| compound | system | functional | remark | result |
|---|---|---|---|---|
| TiN(111) surface with a full O monolayer at bulk-continuation N sites, one in three O present as O-H | reaction O-H* + HfI4 → O-HfI3* + HI, 0.93 nm² cell, gas at 10 Pa | transition-state theory on optB88-vdW//r2SCAN+rVV10 | r2SCAN+rVV10 missed its lab check on sticking probabilities | common logarithm of the net per-site reaction rate in s⁻¹ at 150 °C, competition from other reactions ignored 4.0; common logarithm of the net per-site reaction rate in s⁻¹ at 250 °C, competition from other reactions ignored 3.9; common logarithm of the net per-site reaction rate in s⁻¹ at 350 °C, competition from other reactions ignored 3.9; common logarithm of the net per-site reaction rate in s⁻¹ at 450 °C, competition from other reactions ignored 3.6 |
| bare tungsten(110) | reaction HfCp(NMe2)3 → Hf(C5H5)(NMe2)2* + NMe2* (HfCp(NMe2)3 = (cyclopentadienyl)tris(dimethylamido)hafnium) at a full inhibitor layer of ethanol (bound by EtOH → C2H5O* + ½ H2; 6.7 per nm²), 1.48 nm² cell, gas at 10 Pa | transition-state theory on r2SCAN+rVV10 | not checked against measurements; from a constrained structure, not a true saddle; the final products' energy is unknown; the inhibitors move aside, over an unknown barrier; with estimated vibrations | common logarithm of the net per-site reaction rate in s⁻¹ at 150 °C, competition from other reactions ignored -59.4; common logarithm of the net per-site reaction rate in s⁻¹ at 250 °C, competition from other reactions ignored -49.4; common logarithm of the net per-site reaction rate in s⁻¹ at 350 °C, competition from other reactions ignored -42.6 |
| bare Ru(0001) | reaction [C2H3O2]* + Ti(NMe2)4 → NMe2* + [C2H3O2]Ti(NMe2)3* (Ti(NMe2)4 = tetrakis(dimethylamido)titanium) at a full inhibitor layer of acetic acid (bound by AcOH → C2H3O2* + ½ H2; 7.6 per nm²), 1.57 nm² cell, gas at 10 Pa | transition-state theory on optB88-vdW//r2SCAN+rVV10 | not checked against measurements; a surface atom is drawn up, over an unknown barrier; from a constrained structure, not a true saddle; its electronic state is in doubt; the final products' energy is unknown; with estimated vibrations | common logarithm of the net per-site reaction rate in s⁻¹ at 150 °C, competition from other reactions ignored -67.5; common logarithm of the net per-site reaction rate in s⁻¹ at 250 °C, competition from other reactions ignored -55.9; common logarithm of the net per-site reaction rate in s⁻¹ at 350 °C, competition from other reactions ignored -48.0 |
| non-crystalline SiO$_2$ with 4.1 surface OH groups per square nanometer | reaction O-[C3H9Si]* + Si2Cl6 → O-Si(SiCl3)Cl2* + [C3H9Si]Cl at a full inhibitor layer of (dimethylamino)trimethylsilane (bound by SiMe3(NMe2) + H* → SiC3H9* + C2H7N; 2.8 per nm²), 1.45 nm² cell, gas at 10 Pa | transition-state theory on HSE06-D3(BJ)//r2SCAN+rVV10 | not checked against measurements; an unconfirmed saddle; one patch of a glass that a learned potential made; the slab has a lower form; with estimated vibrations | common logarithm of the net per-site reaction rate in s⁻¹ at 250 °C, competition from other reactions ignored -17.5; common logarithm of the net per-site reaction rate in s⁻¹ at 400 °C, competition from other reactions ignored -14.0; common logarithm of the net per-site reaction rate in s⁻¹ at 550 °C, competition from other reactions ignored -11.7 |
| non-crystalline HfO$_2$ with 6.7 surface OH groups per square nanometer | reaction HfCl4 → HfCl3* + Cl* at a full inhibitor layer of trimethoxy(propyl)silane (bound by Si(nPr)(OMe)3 + H* → SiC5H13O2* + CH4O; 2.5 per nm²), 1.19 nm² cell, gas at 10 Pa | transition-state theory on HSE06-D3(BJ)//r2SCAN+rVV10 | not checked against measurements; from a constrained structure, not a true saddle; in the adsorbed product the ligand only bridges to the surface; one patch of a glass that a learned potential made; the product can fall back, so it assumes a further step that takes 1 s; the top may be a constrained point on the way into the layer; with estimated vibrations | common logarithm of the net per-site reaction rate in s⁻¹ at 150 °C, competition from other reactions ignored 2.1; common logarithm of the net per-site reaction rate in s⁻¹ at 250 °C, competition from other reactions ignored -0.9; common logarithm of the net per-site reaction rate in s⁻¹ at 350 °C, competition from other reactions ignored -2.9 |
| non-crystalline Al$_2$O$_3$ with 7.2 surface OH groups per square nanometer | reaction O-H* + BCl3 → O-BCl2* + HCl, 1.11 nm² cell, gas at 10 Pa | transition-state theory on r2SCAN+rVV10 | this method missed its lab check on sticking probabilities; a lower path may exist; includes a surface proton's move; one patch of a glass that a learned potential made; other bonds change too; the saddle may be that of another motion; the slab has a lower form; with estimated vibrations | common logarithm of the net per-site reaction rate in s⁻¹ at 150 °C, competition from other reactions ignored 4.4; common logarithm of the net per-site reaction rate in s⁻¹ at 250 °C, competition from other reactions ignored 4.3; common logarithm of the net per-site reaction rate in s⁻¹ at 350 °C, competition from other reactions ignored 4.3; common logarithm of the net per-site reaction rate in s⁻¹ at 450 °C, competition from other reactions ignored 4.3 |
| a-Si$_3$N$_4$ with an areal density of 4.3 per nm² for NH$_2$ and 4.3 per nm² for NH | reaction Mo(CO)6 → Mo(CO)5* + CO at a full inhibitor layer of 1,2,4-triazole (bound by triazole + NH2* → C2H2N3* + NH3; 3.4 per nm²), 1.16 nm² cell, gas at 10 Pa | transition-state theory on optB88-vdW//r2SCAN+rVV10 | not checked against measurements; its edge-sharing tetrahedra may be unusually reactive; one patch of a glass that a learned potential made; the slab has a lower form; with estimated vibrations | common logarithm of the net per-site reaction rate in s⁻¹ at 150 °C, competition from other reactions ignored -12.3; common logarithm of the net per-site reaction rate in s⁻¹ at 250 °C, competition from other reactions ignored -10.1; common logarithm of the net per-site reaction rate in s⁻¹ at 350 °C, competition from other reactions ignored -8.5 |
| bare Mo(110) | reaction Ru(EtCp)2 → Ru(EtCp)* + EtCp* (Ru(EtCp)2 = bis(ethylcyclopentadienyl)ruthenium) at a full inhibitor layer of butylphosphonic acid (bound by BuPO3H2 → PC4H10O3* + ½ H2; 5.9 per nm²), less one molecule per cell,, 1.54 nm² cell, gas at 10 Pa | transition-state theory on r2SCAN+rVV10 | not checked against measurements; a surface atom is drawn up, over an unknown barrier; from a constrained structure, not a true saddle; its electronic state is in doubt; the final products' energy is unknown; the reference layer relaxed to a lower form; with estimated vibrations | common logarithm of the net per-site reaction rate in s⁻¹ at 150 °C, competition from other reactions ignored -100.6; common logarithm of the net per-site reaction rate in s⁻¹ at 250 °C, competition from other reactions ignored -81.6; common logarithm of the net per-site reaction rate in s⁻¹ at 350 °C, competition from other reactions ignored -68.7 |